Task: estimate the PET-OMat-S (machine-learned potential) result for Ga$_{3}$AlSb$_{3}$N (No. 25).
Answer: modulus of rigidity (Hill average) 32.28 GPa, E$_{Hill}$ 81.25 GPa, polycrystalline Poisson's ratio ν (Hill average) 0.258, longitudinal sound speed in the polycrystalline material 4.295 km s⁻¹, transverse sound velocity v$_{t}$ of the polycrystalline aggregate 2.451 km s⁻¹ and Θ$_{D}$ (elastic) 282.1 K

Task: estimate the MACE-MPA-0 (machine-learned potential) result for In$_{2}$BiSbS$_{6}$ (No. 31).
Answer: modulus of rigidity (Hill average) 10.04 GPa, E$_{Hill}$ 25.06 GPa, max. Γ phonon freq. (computed cell) 328.1 cm^-1, formation energy referenced to the Pnma phases of InSbS$_{3}$ and InBiS$_{3}$ -1.021 meV atom⁻¹, polycrystalline Poisson's ratio ν (Hill average) 0.248 and longitudinal sound speed in the polycrystalline material 2.479 km s⁻¹

Q: What does MACE-MPA-0 (machine-learned potential) give for Ag$_{5}$In (No. 189)?
A: The modulus of rigidity (Hill average) is 22.34 GPa, the E$_{Hill}$ is 60.58 GPa, the second-order elastic constant C$_{11}$ is 100.8 GPa, the second-order elastic constant C$_{12}$ is 62.55 GPa, the second-order elastic constant C$_{13}$ is 47.60 GPa and the second-order elastic constant C$_{33}$ is 114.0 GPa.

Task: estimate the PET-OMAD-S (machine-learned potential) result for Ba2SrS3 (Immm).
Answer: modulus of rigidity (Hill average) 26.10 GPa, E$_{Hill}$ 66.14 GPa, polycrystalline Poisson's ratio ν (Hill average) 0.267, longitudinal sound speed in the polycrystalline material 4.417 km s⁻¹, transverse sound velocity v$_{t}$ of the polycrystalline aggregate 2.490 km s⁻¹ and Θ$_{D}$ (elastic) 265.0 K

Q: What does PET-MAD-S 1.6 (machine-learned potential) give for Cd2HgZnSe4 (P-4m2)?
A: The modulus of rigidity (Hill average) is 18.23 GPa, the E$_{Hill}$ is 48.81 GPa, the second-order elastic constant C$_{11}$ is 77.66 GPa, the second-order elastic constant C$_{12}$ is 28.04 GPa, the second-order elastic constant C$_{13}$ is 43.77 GPa and the second-order elastic constant C$_{33}$ is 68.15 GPa.

Task: estimate the PET-OMAD-S (machine-learned potential) result for SrPdZnGa2 (I-4m2).
Answer: modulus of rigidity (Hill average) 23.09 GPa, E$_{Hill}$ 62.07 GPa, second-order elastic constant C$_{11}$ 108.4 GPa, second-order elastic constant C$_{12}$ 27.88 GPa, second-order elastic constant C$_{13}$ 58.28 GPa and second-order elastic constant C$_{33}$ 93.48 GPa

Task: estimate the PET-OMat-S (machine-learned potential) result for Zr5SiN8 (R-3m).
Answer: modulus of rigidity (Hill average) 76.91 GPa, E$_{Hill}$ 203.7 GPa, max. Γ phonon freq. (computed cell) 780.3 cm^-1, polycrystalline Poisson's ratio ν (Hill average) 0.324, longitudinal sound speed in the polycrystalline material 7.334 km s⁻¹ and transverse sound velocity v$_{t}$ of the polycrystalline aggregate 3.740 km s⁻¹

Q: What does PET-OMat-S (machine-learned potential) give for La$_{2}$Co$_{2}$O$_{3}$S$_{2}$ (No. 139) (remark: not the ground state)?
A: The modulus of rigidity (Hill average) is 42.74 GPa, the E$_{Hill}$ is 109.1 GPa, the second-order elastic constant C$_{11}$ is 178.2 GPa, the second-order elastic constant C$_{12}$ is 80.95 GPa, the second-order elastic constant C$_{13}$ is 45.64 GPa and the second-order elastic constant C$_{33}$ is 89.83 GPa.

Q: What does PBEsol give for ScBiO4 (Cmmm)?
A: The modulus of rigidity (Hill average) is 72.24 GPa, the E$_{Hill}$ is 188.2 GPa, the polycrystalline Poisson's ratio ν (Hill average) is 0.302, the longitudinal sound speed in the polycrystalline material is 6.117 km s⁻¹ and the transverse sound velocity v$_{t}$ of the polycrystalline aggregate is 3.256 km s⁻¹.

Q: What does SevenNet-0 (machine-learned potential) give for MgZn3Se2Te2 (P3m1)?
A: The modulus of rigidity (Hill average) is 16.40 GPa, the E$_{Hill}$ is 43.91 GPa, the second-order elastic constant C$_{11}$ is 67.13 GPa, the second-order elastic constant C$_{12}$ is 35.90 GPa, the second-order elastic constant C$_{13}$ is 29.51 GPa and the second-order elastic constant C$_{33}$ is 84.12 GPa.

Task: estimate the PET-MAD-S 1.6 (machine-learned potential) result for TaP4 (C2/c).
Answer: modulus of rigidity (Hill average) 86.74 GPa, E$_{Hill}$ 212.7 GPa, polycrystalline Poisson's ratio ν (Hill average) 0.226, longitudinal sound speed in the polycrystalline material 6.448 km s⁻¹, transverse sound velocity v$_{t}$ of the polycrystalline aggregate 3.836 km s⁻¹ and Θ$_{D}$ (elastic) 490.1 K

Task: estimate the r2SCAN result for FeCo$_{2}$In$_{4}$ (No. 139) (remark: doubtful).
Answer: modulus of rigidity (Hill average) 46.36 GPa, E$_{Hill}$ 116.1 GPa, second-order elastic constant C$_{11}$ 143.9 GPa, second-order elastic constant C$_{12}$ 65.73 GPa, second-order elastic constant C$_{13}$ 59.81 GPa and second-order elastic constant C$_{33}$ 80.99 GPa

Task: estimate the MACE-MPA-0 (machine-learned potential) result for SrIrNiZn (No. 160).
Answer: modulus of rigidity (Hill average) 28.79 GPa, E$_{Hill}$ 75.96 GPa, second-order elastic constant C$_{11}$ 178.9 GPa, second-order elastic constant C$_{12}$ 77.15 GPa, second-order elastic constant C$_{13}$ 20.43 GPa and second-order elastic constant C$_{33}$ 92.76 GPa

Q: What does PET-OMat-S (machine-learned potential) give for EuScZn$_{4}$ (No. 47)?
A: The modulus of rigidity (Hill average) is 27.89 GPa, the E$_{Hill}$ is 71.02 GPa, the polycrystalline Poisson's ratio ν (Hill average) is 0.274, the longitudinal sound speed in the polycrystalline material is 3.733 km s⁻¹, the transverse sound velocity v$_{t}$ of the polycrystalline aggregate is 2.084 km s⁻¹ and the Θ$_{D}$ (elastic) is 255.5 K.

Task: estimate the PET-OMAD-S (machine-learned potential) result for TaWAu$_{8}$ (No. 65).
Answer: modulus of rigidity (Hill average) 34.26 GPa, E$_{Hill}$ 96.75 GPa, polycrystalline Poisson's ratio ν (Hill average) 0.412, longitudinal sound speed in the polycrystalline material 3.442 km s⁻¹, transverse sound velocity v$_{t}$ of the polycrystalline aggregate 1.333 km s⁻¹ and Θ$_{D}$ (elastic) 176.0 K

Task: estimate the SevenNet-l3i5 (machine-learned potential) result for Ag$_{2}$CuSnS$_{4}$ (No. 82).
Answer: modulus of rigidity (Hill average) 11.65 GPa, E$_{Hill}$ 32.71 GPa, second-order elastic constant C$_{11}$ 64.79 GPa, second-order elastic constant C$_{12}$ 54.94 GPa, second-order elastic constant C$_{13}$ 51.07 GPa and second-order elastic constant C$_{33}$ 63.62 GPa

Q: What does MACE-MPA-0 (machine-learned potential) give for HfZr$_{3}$W$_{4}$N$_{4}$ (No. 107)?
A: The modulus of rigidity (Hill average) is 128.2 GPa, the E$_{Hill}$ is 336.9 GPa, the second-order elastic constant C$_{11}$ is 517.5 GPa, the second-order elastic constant C$_{12}$ is 169.8 GPa, the second-order elastic constant C$_{13}$ is 205.4 GPa and the second-order elastic constant C$_{33}$ is 525.8 GPa.

Q: What does PET-OMAD-S (machine-learned potential) give for Si$_{6}$CSn$_{5}$ (No. 5)?
A: The modulus of rigidity (Hill average) is 35.34 GPa, the E$_{Hill}$ is 90.92 GPa, the max. Γ phonon freq. (computed cell) is 637.9 cm^-1, the polycrystalline Poisson's ratio ν (Hill average) is 0.286, the longitudinal sound speed in the polycrystalline material is 5.034 km s⁻¹ and the transverse sound velocity v$_{t}$ of the polycrystalline aggregate is 2.754 km s⁻¹.

Task: estimate the PET-MAD-S 1.6 (machine-learned potential) result for Cd$_{3}$HgZn$_{3}$S$_{7}$ (No. 160).
Answer: modulus of rigidity (Hill average) 20.32 GPa, E$_{Hill}$ 55.07 GPa, second-order elastic constant C$_{11}$ 91.87 GPa, second-order elastic constant C$_{12}$ 46.81 GPa, second-order elastic constant C$_{13}$ 44.19 GPa and second-order elastic constant C$_{33}$ 117.8 GPa

Q: What does PET-MAD-S 1.6 (machine-learned potential) give for HfZr$_{5}$N$_{6}$ (No. 187)?
A: The modulus of rigidity (Hill average) is 168.5 GPa, the E$_{Hill}$ is 408.8 GPa, the second-order elastic constant C$_{11}$ is 474.6 GPa, the second-order elastic constant C$_{12}$ is 106.1 GPa, the second-order elastic constant C$_{13}$ is 114.2 GPa and the second-order elastic constant C$_{33}$ is 523.9 GPa.

Task: estimate the SevenNet-0 (machine-learned potential) result for ZrCuAl (No. 187) (remark: doubtful).
Answer: modulus of rigidity (Hill average) 36.35 GPa, E$_{Hill}$ 98.64 GPa, second-order elastic constant C$_{11}$ 179.9 GPa, second-order elastic constant C$_{12}$ 101.3 GPa, second-order elastic constant C$_{13}$ 96.70 GPa and second-order elastic constant C$_{33}$ 118.3 GPa

Task: estimate the SevenNet-0 (machine-learned potential) result for Hf$_{2}$Mo$_{2}$CN$_{3}$ (No. 123).
Answer: modulus of rigidity (Hill average) 71.70 GPa, E$_{Hill}$ 199.5 GPa, second-order elastic constant C$_{11}$ 564.0 GPa, second-order elastic constant C$_{12}$ 273.4 GPa, second-order elastic constant C$_{13}$ 148.9 GPa and second-order elastic constant C$_{33}$ 510.6 GPa

Task: estimate the r2SCAN result for CaAs$_{2}$O$_{6}$ (No. 162).
Answer: modulus of rigidity (Hill average) 73.60 GPa, E$_{Hill}$ 187.0 GPa, second-order elastic constant C$_{11}$ 330.9 GPa, second-order elastic constant C$_{12}$ 127.7 GPa and second-order elastic constant C$_{13}$ 61.24 GPa

Q: What does SevenNet-l3i5 (machine-learned potential) give for MgHfCuZn (No. 216)?
A: The modulus of rigidity (Hill average) is 39.04 GPa, the E$_{Hill}$ is 104.1 GPa, the second-order elastic constant C$_{11}$ is 143.5 GPa, the second-order elastic constant C$_{12}$ is 83.91 GPa, the second-order elastic constant C$_{44}$ is 46.78 GPa and the polycrystalline Poisson's ratio ν (Hill average) is 0.333.